With LC-ωPBE-D3(BJ)/SMD//B3LYP-D4, we obtain for aqueous-phase Si–O bond scission in the SiO2 model cluster Si(OH)F2-OSiH3 by H2O with the assistance of H2PO4⁻ (1 M etchant, 3 more waters treated explicitly, associative channel) (remark: this method missed its lab check) a maximum Gibbs energy rise from the reactants or any minimum to a later transition state at 25 °C of 38.6 kJ/mol and a log10 of the Eyring rate constant per bond (s⁻¹) at 25 °C and 1 M etchant of 6.0.
With DLPNO-CCSD(T)/CBS//B3LYP-D4 plus ωB97M-V/SMD solvation, we obtain for water-induced Si–Si bond scission in the SiH2(OH)-SiH2F cluster model of silicon in aqueous solution (associative mechanism, in pure water, 3 extra water molecules treated explicitly) (remark: this method missed its lab check) a maximum Gibbs energy rise from the reactants or any minimum to a later transition state at 25 °C of 117.3 kJ/mol and a common logarithm of the transition-state theory (TST) rate per bond per second in pure water at 25 °C of -7.8.
With PBE0-D3(BJ)/SMD//B3LYP-D4, we obtain for the aqueous cleavage of the Si-F bond of Si(OH)F2-F by OH⁻ (3 further explicit waters, etchant at 1 mol/L, an alternative to the lowest path found, associative path) (remark: this method missed its lab check) a maximum Gibbs energy rise from the reactants or any minimum to a later transition state at 25 °C of 49.5 kJ/mol.
With PBE0-D3(BJ)/SMD//B3LYP-D4, we obtain for the aqueous cleavage of the Si-Si bond of SiHF2-SiH3 (a cluster model of silicon) by HF2⁻ (3 further explicit waters, etchant at 1 mol/L, associative path) (remark: this method missed its lab check) a maximum Gibbs energy rise from the reactants or any minimum to a later transition state at 25 °C of 66.0 kJ/mol and a log10 of the Eyring rate constant per bond (s⁻¹) at 25 °C and 1 M etchant of 1.2.
Calculations on H3PO4-assisted hydrolysis of the Si–N bond in the silicon nitride cluster model Si(NH2)2(OH)-N(SiH3)2 in aqueous solution (1 M etchant, 3 more waters treated explicitly, associative channel) with LC-ωPBE-D3(BJ)/SMD//B3LYP-D4 (remark: this method missed its lab check; probably overstates the barrier, as another protonated group would leave first; ωB97M-V's Si-N barriers are far below those from measured etch rates) yield a maximum Gibbs energy rise from the reactants or any minimum to a later transition state at 25 °C of 64.5 kJ/mol and a log10 of the Eyring rate constant per bond (s⁻¹) at 25 °C and 1 M etchant of 1.5.
Calculations on the aqueous-phase hydrolysis of the W-O linkage by H3O⁺ in the WO2(OH)-OWO2OH cluster representing WO3 (explicit solvation by 3 extra waters, 1 molar etchant, hydrolytic mechanism) with ωB97M-V/C-PCM//B3LYP-D4 (remark: this method missed its lab check; probably too high, as the hydronium must stay beside the bond; the metal has fewer neighbors than in many solids, so may react far more easily than its film; the metal may hold too few waters; ωB97M-V's barriers on metals are below measured ones; forms with a further bridge, which can be much lower, were left out) yield a maximum Gibbs energy rise from the reactants or any minimum to a later transition state at 25 °C of 68.8 kJ/mol and a log10 of the Eyring rate constant per bond (s⁻¹) at 25 °C and 1 M etchant of 0.7.
With PBE0-D3(BJ)/SMD//B3LYP-D4, we obtain for the aqueous cleavage of the Si-O bond of Si(CH3)3-OSiH3 (a cluster model of a low-k organosilicate) by acetic acid (1 M etchant, 3 more waters treated explicitly, associative channel) (remark: this method missed its lab check) a maximum Gibbs energy rise from the reactants or any minimum to a later transition state at 25 °C of 118.9 kJ/mol and a log10 of the Eyring rate constant per bond (s⁻¹) at 25 °C and 1 M etchant of -8.0.
Calculations on the aqueous cleavage of the Si-O bond of SiF3-OB(OH)3⁻ (a cluster model of borosilicate glass) by water (associative mechanism, in pure water, 3 extra water molecules treated explicitly) with r2SCAN-D4/SMD//B3LYP-D4 (remark: this method missed its lab check; rough, as its top isn't a saddle) yield a maximum Gibbs energy rise from the reactants or any minimum to a later transition state at 25 °C of 24.1 kJ/mol and a common logarithm of the transition-state theory (TST) rate per bond per second in pure water at 25 °C of 8.6.
With LC-ωPBE-D3(BJ)/SMD//B3LYP-D4, we obtain for the aqueous cleavage of the Ge-H bond of GeH(GeH3)2-H (a cluster model of germanium) by HO2⁻ (keeping its O-O bond) (1 M etchant, 3 more waters treated explicitly, direct channel with no intermediate adduct, distinct from the lowest-lying path found) (remark: this method missed its lab check; ωB97M-V's barriers for Ge and SiGe are far above those from measured etch rates) a maximum Gibbs energy rise from the reactants or any minimum to a later transition state at 25 °C of 139.6 kJ/mol.
With ωB97M-V/C-PCM//B3LYP-D4, we obtain for the aqueous cleavage of the Si-H bond of Si(AsH2)(SiH3)(OH)-H (a cluster model of silicon with arsenic) by water (3 further explicit waters, in pure water, an alternative to the lowest path found, associative path) (remark: this method missed its lab check) a maximum Gibbs energy rise from the reactants or any minimum to a later transition state at 25 °C of 118.2 kJ/mol.
Calculations on aqueous-phase scission of the gallium–oxygen bond in Ga(OH)2(H2O)-OGa(OH)2(H2O) (a molecular model for Ga2O3) by the Cl⁻ ion (extra explicit waters: 3, etchant: 1 M, path: new group binds to the metal first) with PBE0-D3(BJ)/SMD//B3LYP-D4 (remark: this method missed its lab check; the metal has fewer neighbors than in many solids, so may react far more easily than its film; the metal may hold too few waters; ωB97M-V's barriers on metals are below measured ones; forms with a further bridge, which can be much lower, were left out) yield a maximum Gibbs energy rise from the reactants or any minimum to a later transition state at 25 °C of 28.2 kJ/mol and a log10 of the Eyring rate constant per bond (s⁻¹) at 25 °C and 1 M etchant of 7.9.
With LC-ωPBE-D3(BJ)/SMD//B3LYP-D4, we obtain for the aqueous cleavage of the Si-O bond of SiH-O at a corner of the cage Si4O6, whose other corners bear H (a cluster model of hydrogen silsesquioxane) by HF with H3O⁺ (with 3 extra water molecules treated explicitly, 1 mol L⁻¹ preassembled etchant, via an associative pathway) (remark: this method missed its lab check) a maximum Gibbs energy rise from the reactants or any minimum to a later transition state at 25 °C of 46.2 kJ/mol and a common logarithm of the transition-state theory (TST) rate per bond per second with 1 molar pre-associated etchant at 25 °C of 4.7.
Calculations on the aqueous cleavage of the B-O bond of [B(OH)F2-OSiH3]⁻ (a cluster model of borosilicate glass) by F⁻ (1 M etchant, +3 explicit H2O, dissociative route) with DLPNO-CCSD(T)/CBS//B3LYP-D4 plus ωB97M-V/SMD solvation (remark: this method missed its lab check; continuum solvation is poor at so high a charge) yield a maximum Gibbs energy rise from the reactants or any minimum to a later transition state at 25 °C of 133.8 kJ/mol and a log10 of the Eyring rate constant per bond (s⁻¹) at 25 °C and 1 M etchant of -10.6.
With LC-ωPBE-D3(BJ)/SMD//B3LYP-D4, we obtain for aqueous Si-Sn scission with OH⁻ as the etching species (SiH3-SnH3 cluster for SiGeSn) (1 M etchant, 3 more waters treated explicitly, direct channel with no intermediate adduct, distinct from the lowest-lying path found) (remark: this method missed its lab check; a structure keeps a stray imaginary mode) a maximum Gibbs energy rise from the reactants or any minimum to a later transition state at 25 °C of 62.6 kJ/mol.
With LC-ωPBE-D3(BJ)/SMD//B3LYP-D4, we obtain for the aqueous cleavage of the Ge-H bond of GeH(GeH3)2-H (a cluster model of germanium) by F⁻ with NH4⁺ (3 further explicit waters, etchant at 1 mol/L, its parts already together, direct path with no adduct) (remark: this method missed its lab check; ωB97M-V's barriers for Ge and SiGe are far above those from measured etch rates) a maximum Gibbs energy rise from the reactants or any minimum to a later transition state at 25 °C of 152.0 kJ/mol and a common logarithm of the transition-state theory (TST) rate per bond per second with 1 molar pre-associated etchant at 25 °C of -13.8.
With ωB97M-V/C-PCM//B3LYP-D4, we obtain for the aqueous oxidation of the Si-Ge bond of SiH(GeH3)(OH)-GeH3 (a cluster model of SiGe) by HO2⁻ (3 further explicit waters, etchant at 1 mol/L, multistep oxidation) (remark: this method missed its lab check; ωB97M-V's barriers for Ge and SiGe are far above those from measured etch rates) a maximum Gibbs energy rise from the reactants or any minimum to a later transition state at 25 °C of 35.8 kJ/mol and a log10 of the Eyring rate constant per bond (s⁻¹) at 25 °C and 1 M etchant of 6.5.
Calculations on the Si-C bond-breaking step in the wet etch of SiF3-CH3 (cluster model of an organosilicate low-k dielectric) by aqueous OH⁻ with N(CH3)4⁺ (with 3 extra water molecules treated explicitly, 1 mol L⁻¹ preassembled etchant, via an associative pathway) with LC-ωPBE-D3(BJ)/SMD//B3LYP-D4 (remark: this method missed its lab check) yield a maximum Gibbs energy rise from the reactants or any minimum to a later transition state at 25 °C of 146.5 kJ/mol and a common logarithm of the transition-state theory (TST) rate per bond per second with 1 molar pre-associated etchant at 25 °C of -12.9.
With ωB97M-V/SMD//B3LYP-D4, we obtain for aqueous Y-O scission with HCl as the etching species (YCl2(H2O)-OY(OH)2(H2O) cluster for Y2O3) (explicit solvation by 3 extra waters, 1 molar etchant in preassociated form, bond from metal to entering group formed first) (remark: this method missed its lab check; the metal has fewer neighbors than in many solids, so may react far more easily than its film; the metal may hold too few waters; ωB97M-V's barriers on metals are below measured ones; forms with a further bridge, which can be much lower, were left out) a maximum Gibbs energy rise from the reactants or any minimum to a later transition state at 25 °C of 71.8 kJ/mol and a common logarithm of the transition-state theory (TST) rate per bond per second with 1 molar pre-associated etchant at 25 °C of 0.2.
Calculations on the wet-etch step in which HF2⁻(aq) breaks the Si-Si bond of SiH(GeH3)(SiH3)-SiH3 (cluster model of SiGe) (1 M etchant, 3 more waters treated explicitly, associative channel) with ωB97M-V/SMD//B3LYP-D4 (remark: this method missed its lab check) yield a maximum Gibbs energy rise from the reactants or any minimum to a later transition state at 25 °C of 121.2 kJ/mol, a log10 of the Eyring rate constant per bond (s⁻¹) at 25 °C and 1 M etchant of -8.4 and a per-bond log_10(k_TST/L mol⁻¹ s⁻¹) at 25 °C in the dilute limit of -8.4.
With ωB97M-V/C-PCM//B3LYP-D4, we obtain for the aqueous cleavage of the Si-Si bond of Si(GeH3)2(OH)-SiH3 (a cluster model of SiGe) by OH⁻ (3 further explicit waters, etchant at 1 mol/L, associative path) (remark: this method missed its lab check) a maximum Gibbs energy rise from the reactants or any minimum to a later transition state at 25 °C of 47.5 kJ/mol and a log10 of the Eyring rate constant per bond (s⁻¹) at 25 °C and 1 M etchant of 4.5.
Calculations on aqueous Zr-O scission with HCl as the etching species (Zr(OH)3-OZr(OH)3 cluster for ZrO2) (explicit solvation by 3 extra waters, 1 molar etchant in preassociated form, bond from metal to entering group formed first) with LC-ωPBE-D3(BJ)/SMD//B3LYP-D4 (remark: this method missed its lab check; the metal has fewer neighbors than in many solids, so may react far more easily than its film; the metal may hold too few waters; ωB97M-V's barriers on metals are below measured ones; forms with a further bridge, which can be much lower, were left out) yield a maximum Gibbs energy rise from the reactants or any minimum to a later transition state at 25 °C of 48.6 kJ/mol and a common logarithm of the transition-state theory (TST) rate per bond per second with 1 molar pre-associated etchant at 25 °C of 4.3.
With LC-ωPBE-D3(BJ)/SMD//B3LYP-D4, we obtain for the aqueous cleavage of the Si-O bond of Si(C2H5)(OH)2-OSiH3 (a cluster model of a low-k film or a silane's monolayer) by HF (1 M etchant, 3 more waters treated explicitly, associative channel) (remark: this method missed its lab check) a maximum Gibbs energy rise from the reactants or any minimum to a later transition state at 25 °C of 72.7 kJ/mol and a log10 of the Eyring rate constant per bond (s⁻¹) at 25 °C and 1 M etchant of 0.1.
Calculations on the reaction of HCl(aq) with the low-k SiOCH model cluster Si(CH3)(OH)2-OSiH3 that cleaves the Si–O bond (microsolvated by 3 additional waters, 1 M etchant with its components preassociated, direct no-adduct channel other than the lowest identified) with LC-ωPBE-D3(BJ)/SMD//B3LYP-D4 (remark: this method missed its lab check) yield a maximum Gibbs energy rise from the reactants or any minimum to a later transition state at 25 °C of 92.4 kJ/mol.
With r2SCAN-D4/SMD//B3LYP-D4, we obtain for the aqueous cleavage of the Si-O bond of Si(OH)3-OSO2OH (a cluster model of SiO2 in sulfuric acid) by H3PO4 (associative alternative to the lowest reaction path identified, at 1 M etchant with 3 more explicit waters) (remark: this method missed its lab check) a maximum Gibbs energy rise from the reactants or any minimum to a later transition state at 25 °C of 43.4 kJ/mol.
Calculations on the aqueous cleavage of the Si-H bond of Si(OSiH3)3-H (a cluster model of silicon's native oxide) by HF with H3O⁺ (with 3 extra water molecules treated explicitly, 1 mol L⁻¹ preassembled etchant, via an associative pathway) with ωB97M-V/SMD//B3LYP-D4 (remark: this method missed its lab check) yield a maximum Gibbs energy rise from the reactants or any minimum to a later transition state at 25 °C of 97.3 kJ/mol and a common logarithm of the transition-state theory (TST) rate per bond per second with 1 molar pre-associated etchant at 25 °C of -4.3.
With r2SCAN-D4/SMD//B3LYP-D4, we obtain for aqueous-phase Si–O bond scission in the SiO2 model cluster Si(OSiH3)2(OH)-OSiH3 by H2O with the assistance of H2PO4⁻ (associative alternative to the lowest reaction path identified, at 1 M etchant with 3 more explicit waters) (remark: this method missed its lab check) a maximum Gibbs energy rise from the reactants or any minimum to a later transition state at 25 °C of 58.5 kJ/mol.
With ωB97M-V/SMD//B3LYP-D4, we obtain for the aqueous-phase hydrolysis of the Nb-O linkage by H3O⁺ in the NbO(OH)2-ONbO(OH)2 cluster representing Nb2O5 (explicit solvation by 3 extra waters, 1 molar etchant, hydrolytic mechanism) (remark: this method missed its lab check; rough, as its top isn't a saddle; the metal has fewer neighbors than in many solids, so may react far more easily than its film; the metal may hold too few waters; ωB97M-V's barriers on metals are below measured ones; forms with a further bridge, which can be much lower, were left out) a maximum Gibbs energy rise from the reactants or any minimum to a later transition state at 25 °C of 53.5 kJ/mol and a log10 of the Eyring rate constant per bond (s⁻¹) at 25 °C and 1 M etchant of 3.4.
With ωB97M-V/C-PCM//B3LYP-D4, we obtain for the aqueous cleavage of the Si-Si bond of SiH2(SiH3)-SiH3 (a cluster model of silicon) by NH2O⁻ (3 further explicit waters, etchant at 1 mol/L, an alternative to the lowest path found, associative path) (remark: this method missed its lab check) a maximum Gibbs energy rise from the reactants or any minimum to a later transition state at 25 °C of 65.7 kJ/mol.
Calculations on the aqueous cleavage of the Si-O bond of Si(OSiH3)2(OCH3)-OSiH3 (a cluster model of SiO2) by F⁻ (3 further explicit waters, etchant at 1 mol/L, associative path) with ωB97M-V/C-PCM//B3LYP-D4 (remark: this method missed its lab check) yield a maximum Gibbs energy rise from the reactants or any minimum to a later transition state at 25 °C of 81.2 kJ/mol and a log10 of the Eyring rate constant per bond (s⁻¹) at 25 °C and 1 M etchant of -1.4.
With ωB97M-V/SMD//B3LYP-D4, we obtain for Si nitride Si-N scission by H2SO4 (Si(NH2)2F-NHSiH3 cluster, aqueous phase) (microsolvated by 3 additional H2O, c(preassociated etchant) = 1 mol/L, competing associative path, not the lowest path found) (remark: this method missed its lab check; ωB97M-V's Si-N barriers are far below those from measured etch rates) a maximum Gibbs energy rise from the reactants or any minimum to a later transition state at 25 °C of 38.3 kJ/mol.
With ωB97M-V/SMD//B3LYP-D4, we obtain for NH3-assisted hydrolysis of the Si–N bond in the silicon nitride cluster model Si(NHSiH3)2(OH)-NHSiH3 in aqueous solution (1 M etchant, 3 more waters treated explicitly, associative channel) (remark: this method missed its lab check; ωB97M-V's Si-N barriers are far below those from measured etch rates) a maximum Gibbs energy rise from the reactants or any minimum to a later transition state at 25 °C of 70.5 kJ/mol, a log10 of the Eyring rate constant per bond (s⁻¹) at 25 °C and 1 M etchant of 0.4 and a per-bond log_10(k_TST/L mol⁻¹ s⁻¹) at 25 °C in the dilute limit of 0.4.
Calculations on the aqueous oxidation of the Si-Ge bond of SiF3-GeH3 (a cluster model of SiGe) by HO2⁻ (3 further explicit waters, etchant at 1 mol/L, an alternative to the lowest path found, multistep oxidation) with ωB97M-V/C-PCM//B3LYP-D4 (remark: this method missed its lab check; rough, as a constrained structure stands in for a saddle; ωB97M-V's barriers for Ge and SiGe are far above those from measured etch rates) yield a maximum Gibbs energy rise from the reactants or any minimum to a later transition state at 25 °C of 52.7 kJ/mol.